formula, system, method, remark, result
"freestanding (110)-oriented film of rocksalt AlN (Fm-3m, 10 cation layers thick)", "cell: 2×2, cell area: 46 Å², H2O uptake: 2 per face per cell", r²SCAN+rVV10, not checked against measurements; sensitive to the arrangement of H, "magnitude of the vacuum potential step across the slab 0.01 eV; change in ionization potential relative to the bare film (from the bulk VBM, averaged over both surfaces) -1.61 eV"
T-phase (P42/nmc) Hf0.5Zr0.5O2 (101) film with 5 layers of metal ions and vacuum on both sides, "indexing cell: 3.6 × 3.6 × 5.2 Å, cation order: alternating Hf/Zr planes, HCl coverage: 3 per 45 Å² cell on each face", r²SCAN on r²SCAN+rVV10 geometries, not checked against measurements; it may have no barrier to the lower form; sensitive to the arrangement of H; only metastable, magnitude of the vacuum potential step across the slab 0.23 eV
vacuum-separated ZrO2 (010) slab containing 6 cation layers and constructed from the monoclinic structure (space group P21/c), "double-sided H2O adsorption, 2 per side per 27 Å² cell", LDA on r²SCAN+rVV10 geometries, not checked against measurements; sensitive to the arrangement of H, magnitude of the vacuum potential step across the slab 0.00 eV
freestanding (101)-oriented rutile GeO2 (P42/mnm) film 6 cation layers thick, "(2×1) surface cell, 2 × (O → NH) substitution per face per 46 Å²", PBEsol on r²SCAN+rVV10 geometries, not checked against measurements; sensitive to the arrangement of H, magnitude of the vacuum potential step across the slab 0.00 eV